DFT results

According to GGA-PBEsol, S substituting for Cl in ClCuH3N in I213, cubic (1/8 substitution) has a calculated widest gap near the Fermi level of 2.197 eV and a calculated gap between filled and empty levels of 0.000 eV.